Relaxed structures from a DFT study of CF4 adsorbed on chlorinated monoclinic HfO2(-111), with 2.3 terminal Cl and 6.9 bridging Cl per nm²

They can include metastable forms and reference structures, such as a clean host or a free molecule. Learned potentials proposed many of the starting structures, and made any amorphous part.

A slab (CCl24F4Hf36O60), relaxed in r2SCAN+rVV10 with the first 42 atoms held:
125
Lattice="11.8704 0 0 -4.9449 11.0328 0 0 0 28" pbc="T T F"
Cl 4.511 2.11 5
Cl -1.092 5.788 5.001
Cl 5.171 9.465 5
Cl -0.351 2.509 5.469
Cl 5.913 6.187 5.468
Cl 0.31 9.863 5.469
Cl 7.944 3.608 5.684
Cl 2.34 7.286 5.684
Cl -3.265 10.963 5.684
Cl 7.888 0.628 5.99
Cl 2.283 4.305 5.99
Cl -3.322 7.982 5.99
O 10.39 0.469 7.192
Hf 9.594 2.335 7.177
O 4.785 4.146 7.191
Hf 3.989 6.012 7.177
O -0.821 7.824 7.192
Hf -1.616 9.69 7.177
Hf 3.752 2.41 7.281
Hf -1.853 6.087 7.281
Hf 4.412 9.765 7.281
O 4.139 0.48 7.472
O -1.466 4.158 7.473
O 4.799 7.835 7.473
Hf 6.124 0.074 7.667
Hf 0.519 3.752 7.667
Hf 6.784 7.429 7.666
O 1.78 2.051 7.759
O 8.045 5.729 7.76
O 2.44 9.406 7.759
Hf 0.452 0.42 7.875
Hf 6.717 4.098 7.874
Hf 1.112 7.775 7.874
O 5.896 2.092 8.122
O 0.29 5.77 8.122
O 6.556 9.447 8.122
O -0.585 2.196 8.509
O 5.681 5.873 8.509
O 0.076 9.551 8.509
O 8.383 2.891 8.671
O 2.777 6.569 8.671
O -2.828 10.246 8.671
O 3.759 2.921 9.388
O -1.846 6.598 9.389
O 4.42 10.276 9.388
O 6.624 0.19 9.748
O 1.019 3.868 9.748
O 7.284 7.545 9.748
O 0.23 0.289 9.986
O 6.495 3.967 9.985
O 0.889 7.644 9.986
Hf 5.438 2.032 10.283
Hf -0.167 5.71 10.284
Hf 6.099 9.387 10.284
O 4.191 0.409 10.451
O -1.413 4.087 10.451
O 4.851 7.764 10.451
Hf -0.273 2.315 10.623
Hf 5.992 5.993 10.622
Hf 0.387 9.67 10.623
Hf 8.528 3.478 10.666
Hf 2.922 7.154 10.667
Hf -2.683 10.832 10.667
O 9.672 1.692 10.828
O 4.067 5.369 10.828
O -1.538 9.046 10.828
Hf 8.43 0.061 10.981
Hf 2.824 3.739 10.982
Hf -2.781 7.417 10.982
O 1.754 1.819 11.296
O 8.02 5.497 11.296
O 2.415 9.174 11.295
O 7.239 1.909 11.515
O 1.633 5.585 11.517
O -3.972 9.263 11.517
O 4.497 2.843 11.883
O -1.109 6.52 11.885
O 5.157 10.198 11.883
O -0.123 2.905 12.643
O 6.142 6.583 12.642
O 0.536 10.258 12.643
O 8.846 3.587 12.75
O 3.238 7.262 12.751
O -2.367 10.94 12.751
O 7.976 0.001 13.144
O 2.37 3.678 13.146
O -3.236 7.355 13.147
Hf 1.547 1.677 13.413
Hf 7.812 5.355 13.412
Hf 2.206 9.032 13.412
O 0.207 0.058 13.508
O 6.473 3.737 13.506
O 0.867 7.412 13.509
Hf 7.734 2.023 13.567
Hf 2.126 5.699 13.572
Hf -3.48 9.377 13.573
O 9.717 1.622 13.808
O 4.111 5.3 13.808
O -1.495 8.977 13.808
Hf 4.5 3.369 13.991
Hf -1.106 7.046 13.993
Hf 5.159 10.724 13.992
O 3.463 1.628 14.114
Hf -1.354 3.443 14.138
O -2.142 5.306 14.117
Hf 4.911 7.12 14.137
O 4.123 8.983 14.112
Hf -0.695 10.797 14.138
Cl 5.987 1.465 15.252
Cl 0.38 5.144 15.268
Cl 6.643 8.822 15.268
Cl 0.311 2.166 15.607
Cl 6.577 5.843 15.607
Cl 0.973 9.522 15.606
Cl 8.588 3.257 15.811
Cl 2.986 6.936 15.812
Cl -2.622 10.613 15.81
Cl 3.782 3.662 16.286
Cl -1.823 7.344 16.288
Cl 4.433 11.019 16.285
F 4.658 0.628 18.053
F 6.124 2.176 18.427
F 6.704 0.096 18.505
C 5.733 0.957 18.762
F 5.436 0.923 20.049

A slab (CCl24F4Hf36O60), relaxed in r2SCAN+rVV10 with the first 42 atoms held:
125
Lattice="11.8704 0 0 -4.9449 11.0328 0 0 0 28" pbc="T T F"
Cl 4.511 2.11 5
Cl -1.092 5.788 5.001
Cl 5.171 9.465 5
Cl -0.351 2.509 5.469
Cl 5.913 6.187 5.468
Cl 0.31 9.863 5.469
Cl 7.944 3.608 5.684
Cl 2.34 7.286 5.684
Cl -3.265 10.963 5.684
Cl 7.888 0.628 5.99
Cl 2.283 4.305 5.99
Cl -3.322 7.982 5.99
O 10.39 0.469 7.192
Hf 9.594 2.335 7.177
O 4.785 4.146 7.191
Hf 3.989 6.012 7.177
O -0.821 7.824 7.192
Hf -1.616 9.69 7.177
Hf 3.752 2.41 7.281
Hf -1.853 6.087 7.281
Hf 4.412 9.765 7.281
O 4.139 0.48 7.472
O -1.466 4.158 7.473
O 4.799 7.835 7.473
Hf 6.124 0.074 7.667
Hf 0.519 3.752 7.667
Hf 6.784 7.429 7.666
O 1.78 2.051 7.759
O 8.045 5.729 7.76
O 2.44 9.406 7.759
Hf 0.452 0.42 7.875
Hf 6.717 4.098 7.874
Hf 1.112 7.775 7.874
O 5.896 2.092 8.122
O 0.29 5.77 8.122
O 6.556 9.447 8.122
O -0.585 2.196 8.509
O 5.681 5.873 8.509
O 0.076 9.551 8.509
O 8.383 2.891 8.671
O 2.777 6.569 8.671
O -2.828 10.246 8.671
O 3.76 2.921 9.388
O -1.846 6.599 9.389
O 4.42 10.275 9.388
O 6.624 0.19 9.748
O 1.019 3.868 9.748
O 7.284 7.545 9.748
O 0.229 0.289 9.986
O 6.495 3.967 9.985
O 0.889 7.644 9.986
Hf 5.438 2.032 10.283
Hf -0.167 5.71 10.284
Hf 6.099 9.387 10.284
O 4.191 0.409 10.451
O -1.413 4.087 10.451
O 4.852 7.764 10.452
Hf -0.273 2.315 10.623
Hf 5.992 5.993 10.623
Hf 0.387 9.67 10.623
Hf 8.528 3.478 10.666
Hf 2.922 7.154 10.667
Hf -2.683 10.832 10.667
O 9.672 1.691 10.829
O 4.067 5.368 10.829
O -1.538 9.046 10.828
Hf 8.43 0.061 10.981
Hf 2.823 3.739 10.982
Hf -2.781 7.417 10.982
O 1.754 1.819 11.296
O 8.019 5.498 11.296
O 2.414 9.174 11.296
O 7.239 1.909 11.514
O 1.632 5.585 11.517
O -3.972 9.263 11.517
O 4.496 2.841 11.884
O -1.109 6.52 11.885
O 5.157 10.198 11.884
O -0.123 2.906 12.643
O 6.141 6.583 12.643
O 0.536 10.258 12.643
O 8.847 3.587 12.749
O 3.238 7.262 12.751
O -2.366 10.941 12.751
O 7.976 0.001 13.143
O 2.371 3.678 13.146
O -3.236 7.356 13.147
Hf 1.546 1.677 13.413
Hf 7.812 5.356 13.413
Hf 2.206 9.033 13.413
O 0.207 0.058 13.508
O 6.474 3.738 13.504
O 0.867 7.413 13.51
Hf 7.734 2.023 13.566
Hf 2.126 5.699 13.572
Hf -3.479 9.377 13.573
O 9.718 1.622 13.808
O 4.11 5.299 13.811
O -1.494 8.977 13.808
Hf 4.501 3.368 13.988
Hf -1.106 7.047 13.993
Hf 5.158 10.724 13.991
O 3.46 1.629 14.118
Hf -1.354 3.443 14.138
O -2.142 5.306 14.117
Hf 4.911 7.12 14.137
O 4.122 8.983 14.114
Hf -0.695 10.799 14.137
Cl 5.987 1.464 15.246
Cl 0.38 5.144 15.268
Cl 6.642 8.823 15.268
Cl 0.311 2.167 15.608
Cl 6.577 5.844 15.607
Cl 0.972 9.524 15.609
Cl 8.587 3.257 15.81
Cl 2.985 6.936 15.813
Cl -2.623 10.613 15.809
Cl 3.792 3.661 16.29
Cl -1.825 7.344 16.288
Cl 4.43 11.02 16.285
F 4.638 0.67 18.025
F 6.212 2.124 18.342
C 5.233 1.448 18.926
F 4.352 2.287 19.433
F 5.735 0.691 19.887

A slab (CCl24F4Hf36O60), relaxed in r2SCAN+rVV10 with the first 42 atoms held:
125
Lattice="11.8704 0 0 -4.9449 11.0328 0 0 0 28" pbc="T T F"
Cl 4.511 2.11 5
Cl -1.092 5.788 5.001
Cl 5.171 9.465 5
Cl -0.351 2.509 5.469
Cl 5.913 6.187 5.468
Cl 0.31 9.863 5.469
Cl 7.944 3.608 5.684
Cl 2.34 7.286 5.684
Cl -3.265 10.963 5.684
Cl 7.888 0.628 5.99
Cl 2.283 4.305 5.99
Cl -3.322 7.982 5.99
O 10.39 0.469 7.192
Hf 9.594 2.335 7.177
O 4.785 4.146 7.191
Hf 3.989 6.012 7.177
O -0.821 7.824 7.192
Hf -1.616 9.69 7.177
Hf 3.752 2.41 7.281
Hf -1.853 6.087 7.281
Hf 4.412 9.765 7.281
O 4.139 0.48 7.472
O -1.466 4.158 7.473
O 4.799 7.835 7.473
Hf 6.124 0.074 7.667
Hf 0.519 3.752 7.667
Hf 6.784 7.429 7.666
O 1.78 2.051 7.759
O 8.045 5.729 7.76
O 2.44 9.406 7.759
Hf 0.452 0.42 7.875
Hf 6.717 4.098 7.874
Hf 1.112 7.775 7.874
O 5.896 2.092 8.122
O 0.29 5.77 8.122
O 6.556 9.447 8.122
O -0.585 2.196 8.509
O 5.681 5.873 8.509
O 0.076 9.551 8.509
O 8.383 2.891 8.671
O 2.777 6.569 8.671
O -2.828 10.246 8.671
O 3.76 2.922 9.389
O -1.845 6.598 9.388
O 4.42 10.276 9.389
O 6.624 0.19 9.748
O 1.019 3.868 9.748
O 7.284 7.545 9.747
O 0.229 0.289 9.985
O 6.495 3.966 9.985
O 0.89 7.644 9.986
Hf 5.438 2.033 10.284
Hf -0.167 5.71 10.284
Hf 6.098 9.387 10.283
O 4.192 0.409 10.45
O -1.414 4.087 10.451
O 4.852 7.764 10.451
Hf -0.273 2.315 10.623
Hf 5.993 5.993 10.623
Hf 0.387 9.67 10.623
Hf 8.528 3.476 10.667
Hf 2.922 7.154 10.667
Hf -2.682 10.833 10.666
O 9.672 1.691 10.829
O 4.067 5.369 10.828
O -1.538 9.047 10.829
Hf 8.429 0.061 10.982
Hf 2.824 3.739 10.982
Hf -2.781 7.416 10.98
O 1.755 1.82 11.295
O 8.02 5.497 11.296
O 2.415 9.175 11.296
O 7.238 1.908 11.517
O 1.633 5.586 11.517
O -3.971 9.264 11.514
O 4.497 2.843 11.884
O -1.108 6.521 11.883
O 5.157 10.197 11.884
O -0.124 2.905 12.643
O 6.141 6.58 12.643
O 0.537 10.261 12.643
O -2.363 10.943 12.749
O 8.844 3.584 12.751
O 3.238 7.263 12.751
O 7.976 0 13.146
O 2.369 3.678 13.146
O -3.234 7.356 13.143
Hf 1.547 1.678 13.412
Hf 7.811 5.355 13.412
Hf 2.206 9.032 13.413
O 0.208 0.061 13.503
O 6.473 3.735 13.51
O 0.867 7.413 13.508
Hf 7.731 2.022 13.572
Hf 2.125 5.7 13.573
Hf -3.477 9.379 13.566
O 9.716 1.621 13.812
O 4.11 5.3 13.808
O -1.493 8.978 13.808
Hf 4.499 3.369 13.993
Hf -1.107 7.046 13.992
Hf 5.161 10.723 13.989
O 3.464 1.629 14.116
Hf -1.354 3.443 14.137
O -2.143 5.306 14.113
Hf 4.91 7.121 14.137
O 4.121 8.984 14.118
Hf -0.694 10.799 14.138
Cl 6.647 8.819 15.245
Cl 5.986 1.466 15.268
Cl 0.377 5.146 15.268
Cl 0.314 2.168 15.606
Cl 6.578 5.846 15.607
Cl 0.972 9.521 15.608
Cl 8.591 3.259 15.813
Cl 2.982 6.934 15.809
Cl -2.624 10.613 15.809
Cl 3.782 3.666 16.288
Cl -1.836 7.343 16.285
Cl 4.454 11.015 16.291
F 5.294 8.001 18.012
F 6.865 9.453 18.346
C 5.886 8.771 18.921
F 5.002 9.605 19.433
F 6.385 8.006 19.877

A slab (CCl24F4Hf36O60), relaxed in r2SCAN+rVV10 with the first 42 atoms held:
125
Lattice="11.8704 0 0 -4.9449 11.0328 0 0 0 28" pbc="T T F"
Cl 4.511 2.11 5
Cl -1.092 5.788 5.001
Cl 5.171 9.465 5
Cl -0.351 2.509 5.469
Cl 5.913 6.187 5.468
Cl 0.31 9.863 5.469
Cl 7.944 3.608 5.684
Cl 2.34 7.286 5.684
Cl -3.265 10.963 5.684
Cl 7.888 0.628 5.99
Cl 2.283 4.305 5.99
Cl -3.322 7.982 5.99
O 10.39 0.469 7.192
Hf 9.594 2.335 7.177
O 4.785 4.146 7.191
Hf 3.989 6.012 7.177
O -0.821 7.824 7.192
Hf -1.616 9.69 7.177
Hf 3.752 2.41 7.281
Hf -1.853 6.087 7.281
Hf 4.412 9.765 7.281
O 4.139 0.48 7.472
O -1.466 4.158 7.473
O 4.799 7.835 7.473
Hf 6.124 0.074 7.667
Hf 0.519 3.752 7.667
Hf 6.784 7.429 7.666
O 1.78 2.051 7.759
O 8.045 5.729 7.76
O 2.44 9.406 7.759
Hf 0.452 0.42 7.875
Hf 6.717 4.098 7.874
Hf 1.112 7.775 7.874
O 5.896 2.092 8.122
O 0.29 5.77 8.122
O 6.556 9.447 8.122
O -0.585 2.196 8.509
O 5.681 5.873 8.509
O 0.076 9.551 8.509
O 8.383 2.891 8.671
O 2.777 6.569 8.671
O -2.828 10.246 8.671
O 3.76 2.921 9.389
O -1.846 6.599 9.389
O 4.42 10.276 9.388
O 6.624 0.19 9.748
O 1.019 3.868 9.748
O 7.284 7.545 9.747
O 0.229 0.289 9.985
O 6.495 3.966 9.985
O 0.89 7.644 9.986
Hf 5.439 2.032 10.283
Hf -0.167 5.71 10.284
Hf 6.098 9.387 10.283
O 4.192 0.409 10.45
O -1.413 4.087 10.451
O 4.851 7.764 10.451
Hf -0.273 2.315 10.623
Hf 5.992 5.992 10.622
Hf 0.387 9.671 10.623
Hf 8.528 3.477 10.667
Hf 2.922 7.154 10.667
Hf -2.683 10.832 10.667
O 9.672 1.691 10.829
O 4.067 5.368 10.829
O -1.538 9.047 10.828
Hf 8.43 0.061 10.981
Hf 2.823 3.739 10.982
Hf -2.781 7.417 10.981
O 1.754 1.82 11.296
O 8.02 5.497 11.295
O 2.414 9.175 11.297
O 7.239 1.909 11.516
O 1.633 5.585 11.518
O -3.972 9.264 11.515
O 4.496 2.841 11.884
O -1.108 6.521 11.884
O 5.157 10.198 11.883
O -0.123 2.905 12.643
O 6.142 6.583 12.642
O 0.536 10.261 12.643
O 8.846 3.586 12.75
O 3.238 7.262 12.751
O -2.365 10.942 12.75
O 7.976 0.001 13.145
O 2.371 3.677 13.146
O -3.235 7.356 13.145
Hf 1.547 1.677 13.413
Hf 7.813 5.356 13.412
Hf 2.206 9.033 13.413
O 0.206 0.058 13.505
O 6.473 3.737 13.505
O 0.868 7.413 13.509
Hf 7.732 2.023 13.569
Hf 2.126 5.699 13.572
Hf -3.479 9.377 13.571
O 9.717 1.623 13.809
O 4.111 5.299 13.808
O -1.494 8.977 13.805
Hf 4.5 3.368 13.989
Hf -1.105 7.047 13.992
Hf 5.159 10.724 13.991
O 3.461 1.628 14.122
Hf -1.353 3.443 14.138
O -2.141 5.306 14.114
Hf 4.911 7.121 14.135
O 4.122 8.984 14.112
Hf -0.694 10.798 14.138
Cl 5.987 1.47 15.26
Cl 0.38 5.145 15.268
Cl 6.641 8.821 15.264
Cl 0.315 2.167 15.609
Cl 6.578 5.844 15.605
Cl 0.971 9.525 15.608
Cl 8.59 3.26 15.811
Cl 2.985 6.938 15.811
Cl -2.636 10.605 15.798
Cl 3.788 3.672 16.288
Cl -1.824 7.345 16.287
Cl 4.439 11.019 16.286
F 4.522 0.671 17.955
F 2.563 1.407 18.516
C 3.786 1.159 18.952
F 4.338 2.271 19.399
F 3.734 0.265 19.926
